Simulation summary

r²SCAN run on tetragonal ordered SrMg₂Sn₀.₅Ge₁.₅ [P-4m2] finished: volume = 24.4 Å³ per atom